Calculated properties

| Crystal | Symmetry | Case | Method | Remark | Result |
|---|---|---|---|---|---|
| YSc<sub>3</sub>Zn<sub>8</sub> | No. 156 | neutral Zn-site vacancy (VZn) (site 2 of 4), simulation box of 36 atoms | r2SCAN | - | D(E) averaged from about 0.4 eV below to about 0.4 eV above E<sub>F</sub> 0.727 states/eV per atom |
| Sr<sub>2</sub>RuZnO<sub>6</sub> | No. 12 | K-for-Sr substitution (KSr), substituted fraction x = 1/8 | PBEsol | doubtful: two programs disagree under PBEsol | D(E) averaged from about 0.4 eV below to about 0.4 eV above E<sub>F</sub> 0.416 states/eV per atom; DOS spin polarization near E<sub>F</sub> 56.63 %; total magnetization of the cell 6.97 Bohr magnetons |